Calculated properties

At the rev-vdW-DF2//r2SCAN+rVV10 level, the reaction [C8H17O3P]H* + Hf(NMe2)4 → [C8H17O3P]Hf(NMe2)3* + HNMe2 (Hf(NMe2)4 = tetrakis(dimethylamido)hafnium) at a full inhibitor layer of octylphosphonic acid (bound by OctPO3H2 → PC8H18O3* + ½ H2; 5.4 per nm²) on bare Cu(111) (1.48 nm² cell) (remark: not checked against measurements; from a constrained structure, not a true saddle) shows an energy of the transition state with respect to the separated reactants of 9.40 eV and a barrier height measured from the adsorbed state of 9.87 eV.
According to rev-vdW-DF2//r2SCAN+rVV10, the reaction [C5HF6O2]* + Ru(tmm)(CO)3 → [C5HF6O2]Ru(tmm)(CO)2* + CO (Ru(tmm)(CO)3 = tricarbonyl(trimethylenemethane)ruthenium) at a full inhibitor layer of hexafluoroacetylacetone (enol) (bound by Hhfac → C5HO2F6* + ½ H2; 2.5 per nm²) on bare Ru(0001) (1.57 nm² cell) (remark: not checked against measurements; from a constrained structure, not a true saddle) has an energy of the transition state with respect to the separated reactants of 2.55 eV and a barrier height measured from the adsorbed state of 2.92 eV.
According to optB88-vdW//r2SCAN+rVV10, the reaction Hf(NMe2)4 → Hf(NMe2)3* + NMe2* (Hf(NMe2)4 = tetrakis(dimethylamido)hafnium) at a full inhibitor layer of (dimethylamino)dimethyl(3,3,3-trifluoropropyl)silane (bound by SiMe2(C2H4CF3)(NMe2) → SiC6H13NF3* + CH3*; 1.3 per nm²) on clean (110) surface of tungsten (1.48 nm² cell) (remark: not checked against measurements; an unconfirmed saddle; the inhibitors move aside, over an unknown barrier) has an energy of the transition state with respect to the separated reactants of -0.25 eV, a barrier height measured from the adsorbed state of 1.13 eV and an ETS(inhibited) − ETS(uninhibited), each at its best site of 2.71 eV.
At the optB88-vdW//r2SCAN+rVV10 level, the reaction O-H* + HfCl4 → O-HfCl3* + HCl at a full inhibitor layer of octylphosphonic acid (bound by OctPO3H2 + OH* → PC8H17O3* + H* + H2O; 5.0 per nm²) on amorphous HfO2 with 6.7 OH per nm² (1.19 nm² cell) (remark: not checked against measurements; a surface atom is drawn up, over an unknown barrier; from a constrained structure, not a true saddle; one patch of a glass that a learned potential made; the reference layer relaxed to a lower form) shows an energy of the transition state with respect to the separated reactants of 5.09 eV, a barrier height measured from the adsorbed state of 5.58 eV and an ETS(inhibited) − ETS(uninhibited), each at its best site of 6.58 eV.
At the optB88-vdW//r2SCAN+rVV10 level, the reaction [C4H9S]* + Ru(EtCp)(NC4H4) → EtCp* + [C4H9S]Ru(NC4H4) (Ru(EtCp)(NC4H4) = (ethylcyclopentadienyl)(pyrrolyl)ruthenium) at a full inhibitor layer of butanethiol (bound by BuSH → C4H9S* + ½ H2; 5.6 per nm²) on pristine TiN(100) (1.78 nm² cell) (remark: not checked against measurements; from a constrained structure, not a true saddle; the reference layer relaxed to a lower form) shows an energy of the transition state with respect to the separated reactants of 8.06 eV.
At the r2SCAN+rVV10 level, the reaction O-H* + Ir(MeCp)(chd) → O-Ir(chd)* + MeCpH (Ir(MeCp)(chd) = (1,3-cyclohexadiene)(methylcyclopentadienyl)iridium) at a full inhibitor layer of (dimethylamino)trimethylsilane (bound by SiMe3(NMe2) + H* → SiC3H9* + C2H7N; 2.8 per nm²), less one molecule per cell, on a-SiO₂ (4.1 OH/nm²) (1.45 nm² cell) (remark: not checked against measurements; one patch of a glass that a learned potential made; the slab has a lower form) shows an energy of the transition state with respect to the separated reactants of 1.27 eV, a barrier height measured from the adsorbed state of 1.98 eV, an ETS(inhibited) − ETS(uninhibited), each at its best site of 0.54 eV, a reaction energy with the products still adsorbed, referenced to the separated reactants of 0.61 eV and an overall reaction energy, separated reactants to separated products of 1.32 eV.
At the optB88-vdW//r2SCAN+rVV10 level, the reaction MoO2Cl2 → MoO2Cl* + Cl* at a full inhibitor layer of butanethiol (bound by BuSH → C4H9S* + ½ H2; 5.7 per nm²), less one molecule per cell, on bare Ir(111) (1.59 nm² cell) (remark: not checked against measurements; from a constrained structure, not a true saddle; the top may be a constrained point on the way into the layer) shows an energy of the transition state with respect to the separated reactants of -0.59 eV and an ETS(inhibited) − ETS(uninhibited), each at its best site of 1.21 eV.